First-principles data

formula & symmetry & case & theory & result \\
\hline
LiVTe$_2$ & P6$_3$/mmc & biaxially strained by -1% in the (0001) plane & DFT (LDA) & energy relative to the unstrained cell 1.623 meV/atom; mean in-plane stress, positive in tension -1.307 GPa \\
PbHfO$_3$ & R3m & biaxially strained by -2.25% in the (0001) plane & DFT-r2SCAN & energy relative to the unstrained cell 14.46 meV/atom; mean in-plane stress, positive in tension -7.135 GPa \\
tetragonal rutile SnO$_2$ & - & biaxially strained by +2% in the (100) plane & PET-OMAD-S+D3(BJ) (machine-learned potential) & energy relative to the unstrained cell 7.170 meV/atom; mean in-plane stress, positive in tension 4.889 GPa \\
Sn2PtS3Se3 & P3m1 & -2.4% uniaxial strain along [0001] & rVV10 & energy relative to the unstrained cell 1.080 meV/atom; uniaxial stress, positive in tension -0.647 GPa \\